DFT results

We ran r²SCAN on tetragonal Bi2BrInO4 (space group P4/mmm) and found that its average Bi Bader charge is 1.85 e, its average In Bader charge is 2.01 e, its average O Bader charge is -1.25 e and its average Br Bader charge is -0.73 e. When tetragonal Br11Pa2Rb (space group I4/mcm) is calculated with r2SCAN+rVV10, the average Rb Bader charge is 0.88 e, the average Pa Bader charge is 2.43 e and the average Br Bader charge is -0.52 e. When hexagonal RhTiZn6 (space group P-6m2) is calculated with r²SCAN, the average Ti Bader charge is 1.16 e, the average Rh Bader charge is -0.58 e and the average Zn Bader charge is -0.10 e. When orthorhombic B4Ru3Sc (space group Cmcm) is calculated with r²SCAN, the average Sc Bader charge is 1.64 e, the average Ru Bader charge is -0.24 e and the average B Bader charge is -0.23 e. We ran r2SCAN+rVV10 on monoclinic Ba6BiBr3Se2 (space group C2/m) and found that its average Ba Bader charge is 1.29 e, its average Bi Bader charge is -1.85 e, its average Se Bader charge is -1.54 e and its average Br Bader charge is -0.94 e. When Ru2HfGa (space group P4/mmm) is calculated with r²SCAN, the average Ru Bader charge is -0.95 e, the average Hf Bader charge is 1.62 e and the average Ga Bader charge is 0.28 e. We ran r2SCAN+U on Fe2OF3 (space group Imma) and found that its average Fe Bader charge is 1.81 e, its average O Bader charge is -1.24 e and its average F Bader charge is -0.79 e. We ran r2SCAN+rVV10 on tetragonal CaCdCs2P2 (space group P-4m2) and found that its average Cs Bader charge is 0.70 e, its average Ca Bader charge is 1.38 e, its average Cd Bader charge is 0.35 e and its average P Bader charge is -1.56 e. When monoclinic AcCeRb2Se4 (space group P2/m) is calculated with r2SCAN+rVV10, the average Rb Bader charge is 0.79 e, the average Ce Bader charge is 1.83 e, the average Ac Bader charge is 2.00 e and the average Se Bader charge is -1.35 e. We ran r²SCAN on tetragonal BCo2NiSc (space group P4/mmm) and found that its average Sc Bader charge is 1.60 e, its average Co Bader charge is -0.29 e, its average Ni Bader charge is -0.43 e and its average B Bader charge is -0.58 e. We ran r2SCAN+U on monoclinic Ca2FeO6Pt (space group P21/c) and found that its average Ca Bader charge is 1.61 e, its average Fe Bader charge is 1.93 e, its average Pt Bader charge is 1.75 e and its average O Bader charge is -1.15 e. We ran r²SCAN on cubic CuHf3 (space group Pm-3n) and found that its average Hf Bader charge is 0.52 e and its average Cu Bader charge is -1.55 e. We ran r²SCAN on orthorhombic Ag9Ba3Zn2 (space group Immm) and found that its average Ba Bader charge is 1.26 e, its average Ag Bader charge is -0.43 e and its average Zn Bader charge is 0.05 e. We ran r²SCAN on B2 CdPr and found that its average Pr Bader charge is 1.13 e and its average Cd Bader charge is -1.13 e. We ran r²SCAN on tetragonal Fe2V3W (space group P4/mmm) and found that its average V Bader charge is 0.77 e, its average W Bader charge is -0.82 e and its average Fe Bader charge is -0.74 e. When Y2Rh3Cu (space group R-3m) is calculated with r²SCAN, the average Y Bader charge is 1.61 e, the average Rh Bader charge is -0.99 e and the average Cu Bader charge is -0.26 e. We ran r2SCAN+rVV10 on monoclinic Br6CsLaRb2 (space group P21/c) and found that its average Cs Bader charge is 0.85 e, its average Rb Bader charge is 0.86 e, its average La Bader charge is 2.02 e and its average Br Bader charge is -0.76 e. When monoclinic C6H4BrClO (space group P21/c) is calculated with r2SCAN+rVV10, the average C Bader charge is 0.09 e, the average H Bader charge is 0.23 e, the average O Bader charge is -1.22 e, the average Br Bader charge is -0.03 e and the average Cl Bader charge is -0.23 e. When orthorhombic Au2CaIn2 (space group Pnma) is calculated with r²SCAN, the average Ca Bader charge is 1.48 e, the average Au Bader charge is -1.12 e and the average In Bader charge is 0.39 e. When monoclinic C23H38N2O (space group C2) is calculated with r2SCAN+rVV10, the average C Bader charge is 0.15 e, the average H Bader charge is 0.01 e, the average O Bader charge is -1.28 e and the average N Bader charge is -1.25 e. When Rb2YNpTe4 (space group P2/m) is calculated with r2SCAN+rVV10, the average Rb Bader charge is 0.78 e, the average Y Bader charge is 1.89 e, the average Np Bader charge is 1.69 e and the average Te Bader charge is -1.28 e. We ran r2SCAN+rVV10 on monoclinic BaBiPt2Sb (space group P21/m) and found that its average Ba Bader charge is 1.31 e, its average Pt Bader charge is -0.97 e, its average Bi Bader charge is 0.32 e and its average Sb Bader charge is 0.32 e. When hexagonal C2CaLaNi8 (space group P6/mmm) is calculated with r²SCAN, the average Ca Bader charge is 1.30 e, the average La Bader charge is 1.41 e, the average Ni Bader charge is -0.09 e and the average C Bader charge is -0.98 e. We ran r2SCAN+rVV10 on Tl2MgGeSe4 (space group I-42m) and found that its average Tl Bader charge is 0.57 e, its average Mg Bader charge is 1.64 e, its average Ge Bader charge is 1.01 e and its average Se Bader charge is -0.95 e.